{"formula": "trigonal WMo3SeTe7", "sg": "P3m1", "case": "neutral W antisite on the Te site (site 5 of 7), 36-atom supercell, elemental reference states", "xc": "r²SCAN", "remark": "doubtful: it includes the strain energy of another functional's geometry", "defect formation energy [eV]": 4.82}
{"formula": "cubic MnZn", "sg": "Pm-3m", "case": "neutral Zn antisite on the Mn site, Mn-rich limit, 32-atom supercell", "xc": "PBEsol", "defect formation energy [eV]": -0.20}